DFT results

Q: What does rev-vdW-DF2 give for the reaction AlH3(N(CH3)3)* → AlH3* + N(CH3)3* on Al-terminated RuAl(100) precovered with 22.3 Ru per nm² (surface cell area 1.07 nm²) (remark: this method missed its lab check on clean surfaces' barriers; the layer has a lower arrangement that the search missed; the program warned about an electronic state; the layer is metastable)?
A: The apparent activation energy relative to the gas-phase reactant is -3.99 eV and the transition-state energy relative to that on the clean surface, both referenced to the gas phase is -2.63 eV.

Q: What does RPBE//rev-vdW-DF2 give for CH3OH* → CH2OH* + H* on Ir(111) already carrying 7.8 × 10¹⁴ Cl adatoms/cm² (surface cell area 1.03 nm²) (remark: the barrier may be too high, as the path starts above the reactants' lowest state; the layer rearranges into a higher form than its reference, and a lower one may exist; the search may have missed a lower arrangement of the layer)?
A: The apparent activation energy relative to the gas-phase reactant is 1.48 eV and the transition-state energy relative to that on the clean surface, both referenced to the gas phase is 0.77 eV.

Task: estimate the rev-vdW-DF2 result for the reaction Ru(dmpd)2* → Ru(dmpd)* + dmpd* on Ru(10-15) precovered with 1.2 dmpd per nm² (1.69 nm² cell, dmpd: 2,4-dimethylpentadienyl) (remark: this method missed its lab check on clean surfaces' barriers; a lower path may have been missed; the saddle is mainly another motion than the bond's breaking; DFT didn't follow the whole path).
Answer: apparent activation energy relative to the gas-phase reactant -2.89 eV

Q: What does RPBE//rev-vdW-DF2 give for SiHCl3(ads) → SiHCl2(ads) + Cl(ads) on Si-terminated Mo3Si(110), PF3-precovered at 3.7 nm⁻² (surface cell area 1.35 nm²) (remark: a lower path, on which other bonds change too, may exist; any barrier to entering the layer is left out)?
A: The apparent activation energy relative to the gas-phase reactant is 1.53 eV.